Simulation summary

ordered In0.875Ga0.125Se0.75S0.25 (Pm), P_{S} (site 2 of 2), sublattice concentration 1/4 by HSE06+D3(BJ) → energy of substitution 2.41 eV
PoTe3Y4 (Pm-3m) by GGA-PBEsol → bulk modulus B 66 GPa